First-principles data

According to DFT (r2SCAN), a substitutional magnesium atom (Mg_{Ge}) in Ge (at the measured lattice, charge -2, atom: Ge with 3 Ge at 2.42 to 2.43 Å and 1 Mg at 2.50 Å, 2.5 Å from the defect) has a QTAIM atomic charge of Ge in the ground state of -0.40 e and a defect-induced change in the Bader charge on germanium of -0.40 e.
According to r2SCAN on r2SCAN+rVV10 geometries, a surface Ge atom (bonded to 2 H and 2 Ge; 0.1 Å above the adsorbate-free surface's top heavy atom) beside reacted SF6 (split into F4S (with no bond to the surface) and 2 × F (on Si)) on (100)-oriented Si0.5Ge0.5 in the 2×1 dimer reconstruction with one chemisorbed H at every dimer atom (coverage 0.82 per nm²) (remark: one random arrangement of the alloy; other products may be lower) has an atoms-in-molecules (AIM) charge on Ge in the ground state of 0.60 e and a final-state Bader charge of Ge, including the core-hole charge of 0.40 e.